Calculated properties

Compound & Space group & System & Functional & Remark & Result \\
\hline
CrPt$_{12}$Zn$_{3}$ & P4/mmm & - & PBEsol & - & electronic density of states near the Fermi level (within about 0.4 eV) 0.812 states/eV per atom; near-E$_{F}$ spin polarization 16.38 %; maximum atom-resolved spin moment 2.191 μ_B \\
BaSr$_{2}$RuSb$_{2}$O$_{6}$ & P3m1 & +2% (0001) biaxial strain & r²SCAN & - & cell parameter a 5.823 angstrom; cell parameter along the c axis 6.722 angstrom; theoretical density 6.337 g/cc; average nearest-neighbor distance ⟨d$_{NN}$⟩ 2.215 angstrom; shortest bond length from Sb to its first coordination sphere 2.034 angstrom; maximum first-shell Sb–neighbour separation r$_{max}$ 2.059 angstrom \\
W$_{2}$Ru$_{7}$Co & P3m1 & +6.75% shear deformation between [1$\bar{1}$00] and [0001] & PET-OMat-S (machine-learned potential) & - & total energy per atom referenced to zero strain 22.96 meV per atom; tangential stress 7.592 GPa \\
PbAg$_{2}$GeO$_{4}$ & I222 & - & mTASK & - & hole effective mass m$_{h}$* harmonically averaged over directions 0.927 m_e \\
NbCu$_{2}$Al & P4/mmm & - & rSCAN & - & formation energy from the elements -0.1 eV per atom \\
MgHgZn2TeSe3 & Cm & +3% biaxial strain in the (001) plane, other dimensions held & PET-OMat-S (machine-learned potential) & - & total energy per atom referenced to zero strain 14.08 meV per atom; direction-averaged in-plane stress σ$_{ip}$ (positive for tension) 2.550 GPa \\
CoAg$_{4}$Cu$_{3}$ & P3m1 & -0.75% (10$\bar{1}$0) biaxial strain & PBEsol & - & electronic density of states near the Fermi level (within about 0.2 eV) 0.504 states/eV per atom; near-E$_{F}$ spin polarization -41.75 %; maximum atom-resolved spin moment 1.766 μ_B; total energy per atom referenced to zero strain 0.932 meV per atom; direction-averaged in-plane stress σ$_{ip}$ (positive for tension) -1.383 GPa \\
Au$_{2}$CdGeS$_{4}$ & Pmn2$_{1}$ & - & r²SCAN & - & electron band mass 0.49 m_e \\
LiHg$_{2}$TlO$_{4}$ & I$\bar{4}$2m & - & LDA & - & volume per atom 15 Å³ per atom \\
CeCuHf$_{2}$N$_{4}$ & Cmcm & +1.6% (001) biaxial strain & PBEsol & - & maximum first-shell Hf–neighbour separation r$_{max}$ 2.327 angstrom; strain along the (001) plane normal -0.894 % \\
Ag$_{4}$CuAl$_{3}$ & P2/m & - & SevenNet-0 (machine-learned potential) & - & wavenumber of the lowest-lying optical phonon at the Brillouin zone centre (negative if imaginary) 15.53 cm-1 \\
LaCoZn3 & Pm-3m & at 15 GPa & WC & - & electronic density of states near the Fermi level (within about 0.2 eV) 0.749 states/eV per atom \\
L10 MnGa & P4/mmm & - & OFR2 & not the ground state & total magnetic moment per atom 0.0 μB/atom \\
CdZnTe$_{2}$ & R3m & -3% (0001) biaxial strain & PBEsol & - & wavenumber of the lowest-lying optical phonon at the Brillouin zone centre (negative if imaginary) 32.00 cm-1 \\
KGaSiS$_{4}$ & I$\bar{4}$ & - & vdW-DF-cx & - & hole effective mass m$_{h}$* harmonically averaged over directions 1.749 m_e \\
LuNi$_{3}$Si$_{2}$ & P6/mmm & +1.5% (0001) biaxial strain & PBEsol & - & electronic density of states near the Fermi level (within about 0.2 eV) 0.642 states/eV per atom; total energy per atom referenced to zero strain 5.033 meV per atom; direction-averaged in-plane stress σ$_{ip}$ (positive for tension) 4.217 GPa \\